Computed values

Ta2Co2Ag (space group P4/mbm) by DFT-HSE06 => energy of formation 0.17 eV per atom
K2AsGeH (space group P21/m) by vdW-DF-cx (remark: doubtful: it includes the strain energy of another functional's geometry) => energy of formation -0.40 eV per atom
TiNb6Ga (space group Amm2) by DFT-HSE06 (remark: doubtful: it includes the strain energy of another functional's geometry) => energy of formation -0.11 eV per atom
NaIn2Br3 (space group C2/c), C2-ordered, unlike-pair fraction 56% by SCAN (remark: doubtful: it includes the strain energy of another functional's geometry) => energy of formation -1.14 eV per atom
PtAuSe2 (space group P2/m) by DFT-r2SCAN => energy of formation -0.21 eV per atom
Sn2SiSe3S (space group Cm), Cm order with 39% unlike pairs by DFT (LDA) (remark: doubtful: it includes the strain energy of another functional's geometry) => energy of formation -0.38 eV per atom
Mo4Ru3Ni3 (space group P3m1) by optPBE-vdW (remark: doubtful: it includes the strain energy of another functional's geometry) => energy of formation 0.20 eV per atom
C3H5AuClN (space group P2_1/m) by MS-B86bl (remark: doubtful: it includes the strain energy of another functional's geometry) => energy of formation -0.06 eV per atom
VSiCSn (space group Pmm2) by DFT-PBEsol => energy of formation 0.81 eV per atom
FeCo10Ni (space group Pmm2) by PET-OMat-S (machine-learned potential) => energy of formation 0.00 eV per atom
In3Ga5N5As3 (space group Pmm2) by DFT-HSE06 (remark: doubtful: it includes the strain energy of another functional's geometry) => energy of formation -0.10 eV per atom
MgS (space group P6_3mc), initial structure: P63mc by DFT-HSE06 (remark: doubtful: it includes the strain energy of another functional's geometry) => energy of formation -1.55 eV per atom [measured: MgS (Fm-3m): formation enthalpy -346 kJ/mol (298.15 K)]
Pt5Ag (space group P4/mmm) by MS-B86bl => energy of formation 0.02 eV per atom
MgSiAsP (space group C2), C2 order by DFT (LDA) (remark: doubtful: it includes the strain energy of another functional's geometry) => energy of formation -0.36 eV per atom
Mg3Pd4Al (space group I4/mmm) by SG4 => energy of formation -0.74 eV per atom
ZrTiPt10 (space group C2/m) by DFT-PBEsol => energy of formation -0.66 eV per atom